Calculated properties

When In5B3N8 (space group Cmm2) is calculated with HSE06@PBE, the calculated band gap is 1.4 eV.

When orthorhombic lead zirconium tin oxide Pb₂ZrSnO₆ (space group Amm2, no. 38) (-2.25% biaxial strain parallel to (100)) is calculated with HSE06@PBE, the calculated band gap is 3.3 eV.

We ran GGA-PBEsol on Si3GeSn2 (space group Imm2) (-0.8% uniaxial strain along [001]) and found that its calculated band gap is 0.0 eV.

When cubic Ge₂Si (space group Fm3̄m, no. 225) is calculated with GGA-PBE, the calculated band gap is 0.0 eV.

We ran HSE06@PBE on trigonal indium gallium aluminum nitride InGaAlN₃ (space group P3m1, no. 156) and found that its calculated band gap is 1.8 eV.

When orthorhombic tin germanide Sn₅Ge (space group F222, no. 22) (-3% biaxial strain parallel to (001)) is calculated with GGA-PBE, the calculated band gap is 0.0 eV.

We ran GGA-PBEsol on InGa2P3 (space group C222) and found that its calculated band gap is 1.1 eV.

We ran GGA-PBE on a 2D sheet of As₄P₃Br₃ (uniaxially strained by +1.2% along a shortest lattice vector) and found that its calculated band gap is 0.8 eV.

We ran GGA-PBEsol on trigonal SnGe₂SiO₈ (space group P3m1, no. 156) and found that its calculated band gap is 2.7 eV.

We ran HSE on MgBi2SnO6 (space group Cm) (on the lattice of MnBi2SnO6) and found that its calculated band gap is 3.8 eV.

We ran HSE06@PBE on α-zinc phosphide and found that its calculated band gap is 1.0 eV. When it is measured, the band gap is 1.5 eV (tetragonal, direct).

We ran RPBE on cubic BaSrZrSnO₆ (space group F4̄3m, no. 216) and found that its calculated band gap is 4.3 eV.

When trigonal Al₂PSb (space group P3m1, no. 156) (with the lattice vectors of Ga₂PSb) is calculated with HSEsol, the calculated band gap is 0.9 eV.

We ran SCAN on rhombohedral double perovskite Ba₂BiSbO₆ (-0.8% biaxial strain parallel to (101̄0)) and found that its calculated band gap is 2.1 eV.

When trigonal yttrium scandate (space group P3m1, no. 156) (at 4.5 gigapascals) is calculated with TPSS, the calculated band gap is 3.9 eV. Experiment gives YScO3 (amorphous) a band gap of 6.0 eV (film).

When monoclinic barium aluminum zirconium oxide BaAl₂ZrO₆ (space group P2₁/m, no. 11) is calculated with HSE03, the calculated band gap is 3.5 eV.

We ran HSE on wurtzite copper(I) chloride (uniaxial [11̄00] strain of -2%) and found that its calculated band gap is 2.4 eV. In experiments on unstrained CuCl (sphalerite, F-43m), the band gap is 3.4 eV (4.2 K, direct).

When elpasolite cesium sodium yttrium chloride (at 1.5 gigapascals) is calculated with HSE06@PBE, the calculated band gap is 6.7 eV.

When orthorhombic lead calcium iron oxide Pb₂CaFeO₄ (space group Pmmm, no. 47) is calculated with GGA-PBEsol, the calculated band gap is 0.0 eV.

We ran DFT-LDA on tetragonal calcium zirconium tin oxide Ca₂ZrSnO₆ (space group P4/mmm, no. 123) (at 8 gigapascals) and found that its calculated band gap is 3.5 eV.

We ran DFT-LDA on GeSi2O6 (space group C222) (-2.25% biaxial strain in the (001) plane) and found that its calculated band gap is 5.2 eV.

When trigonal gallium aluminum antimonide GaAl₂Sb₃ (space group P3m1, no. 156) (at 2 gigapascals) is calculated with HSE06@PBE, the calculated band gap is 1.3 eV.

When a 2D sheet of hafnium diselenide is calculated with HSE, the calculated band gap is 1.3 eV.

When 1T-niobium diselenide is calculated with r²SCAN, the calculated band gap is 0.0 eV. As measured, NbSe2 (2H, P63/mmc) has a band gap of 0 eV (a metal, no gap).